Computed values

PtAl$_2$ in No. 225, O$_\text{i}$, at 1 bar O$_2$, assuming no compound formation
functional: PBEsol on rescaled r2SCAN geometries
remark: not checked against measurements; the lowest interstitial has a host atom off its site, which may take a high barrier to reach; in the undisturbed crystal it would dissolve less, bind to vacancies more strongly and perhaps move faster; beyond the dilute limit, so only a formal value
log10 of the oxygen solubility (atoms per host atom) at 100 °C: 27.4
log10 of the oxygen solubility (atoms per host atom) at 400 °C: 13.8
log10 of the oxygen solubility (atoms per host atom) at 800 °C: 7.6

RuTi in No. 221, O$_\text{i}$, at 1 bar O$_2$, assuming no compound formation
functional: PBEsol on rescaled r2SCAN geometries
remark: not checked against measurements; beyond the dilute limit, so only a formal value
log10 of the oxygen solubility (atoms per host atom) at 100 °C: 15.9
log10 of the oxygen solubility (atoms per host atom) at 400 °C: 6.9
log10 of the oxygen solubility (atoms per host atom) at 800 °C: 2.8

Ti$_2$AlN in No. 194, O$_\text{i}$, H$_2$O and H$_2$ partial pressures of 1 bar each, compound formation neglected
functional: r2SCAN+rVV10 on rescaled r2SCAN geometries
remark: not checked against measurements; beyond the dilute limit, so only a formal value
log10 of the oxygen solubility (atoms per host atom) at 100 °C: 18.8
log10 of the oxygen solubility (atoms per host atom) at 400 °C: 9.2
log10 of the oxygen solubility (atoms per host atom) at 800 °C: 5.0

Ta$_2$C in No. 164, O$_\text{i}$, at 1 bar O$_2$, assuming no compound formation
functional: RPBE on rescaled r2SCAN geometries
remark: not checked against measurements; beyond the dilute limit, so only a formal value
log10 of the oxygen solubility (atoms per host atom) at 100 °C: 16.3
log10 of the oxygen solubility (atoms per host atom) at 400 °C: 6.8
log10 of the oxygen solubility (atoms per host atom) at 800 °C: 2.4